First-principles data

According to r²SCAN+rVV10, CsICl (I4/mmm) has a lowest optical phonon frequency at Γ of 21 cm⁻¹ and a highest phonon frequency at Γ with the non-analytical term correction of 193 cm⁻¹. According to isotropic Eliashberg theory in PBEsol, trigonal Au2BaLaSb2 (No. 164) has a superconducting T_c within the isotropic approximation to Eliashberg theory of 1.0 K. Measurements on BaO (rock-salt, Fm-3m) find a refractive index of 1.98 (at 589 nm). According to r²SCAN, of the electrons alone, at long wavelengths, rhombohedral BaO (barium oxide) (No. 160) has a refractive index of 1.969 and an optical birefringence of 0.013. According to r²SCAN+rVV10, Li3AlF6 (R-3c) has a lowest optical phonon frequency at Γ of 56 cm⁻¹ and a highest phonon frequency at Γ with the non-analytical term correction of 734 cm⁻¹. According to HSE, scheelite-type silver perrhenate has a calculated band gap of 3.61 eV. At the r²SCAN level, tetragonal Hg2TlY (No. 123) shows a calculated band gap of 0.00 eV. According to r²SCAN, B2 HgMg has a density of 9.09 g/cm^3, a formation energy with respect to competing phases of -28 meV atom⁻¹, a cohesion energy of 1.31 eV per atom and a density of states at the Fermi energy of 0.31 per eV per atom. According to r²SCAN+rVV10, rhombohedral AlF3H3K2Li (No. 166) has a density of 2.44 g/cm^3, a formation energy with respect to competing phases of 5 meV atom⁻¹ and a cohesion energy of 3.65 eV per atom. According to r²SCAN, monoclinic LiNaO4W (No. 9) has an electronic dielectric constant of 2.51, a lowest optical phonon frequency of 41 cm⁻¹, a highest phonon frequency at Γ with the non-analytical term correction of 963 cm⁻¹ and a Li vibrational wavenumber (in phase with its own images) of 433 cm⁻¹. At the r²SCAN, of the electrons alone, at long wavelengths level, triclinic NNaO (No. 2) shows a refractive index of 1.607 and an optical birefringence of 0.350. According to GGA-PBEsol, hexagonal Ge6Rh4Sr (No. 187) has an average volume per atom of 16.5 Å³ per atom. At the r²SCAN level, orthorhombic Cl5Li2NORu (No. 31) shows an E_form of -1.20 eV per atom. At the r²SCAN level, YBi(BO3)2 (R32) shows a magnetic moment of 0.00 μB per atom. At the r²SCAN+rVV10 level, trigonal BiCsPbSe3 (No. 156) (NSP calculation) shows a calculated band gap of 0.98 eV. Experimentally, SO3 (P21/c) has a density of 2.42 g/cm³ (asbestos-like form). Experimentally, SO3 (phase not stated) has a cohesive energy of 1480.8 kJ/mol (298 K). According to r²SCAN+rVV10, monoclinic SO3 (sulfur trioxide) (No. 14) has a density of 2.62 g/cm^3, a formation energy with respect to competing phases of -205 meV atom⁻¹ and a cohesion energy of 4.07 eV per atom. According to r²SCAN, rhombohedral Fe2NaO4Zn (No. 166) (remark: the magnetic order is undecided) has a magnetic moment of 0.00 μB per atom.